Calculated properties

r2SCAN run on one oxygen atom introduced into the amorphous W4N structure, mean over cells, at the highest saddle of the easiest endless path (remark: a learned potential made the glass) finished: distance from O to the nearest host atom = 1.95 Å, coordination number of O = 3.7
r2SCAN run on one oxygen atom introduced into the amorphous Mo2C structure, strongest binding site per cell, averaged across cells (remark: a learned potential made the glass) finished: distance from O to the nearest host atom = 2.05 Å, coordination number of O = 4.7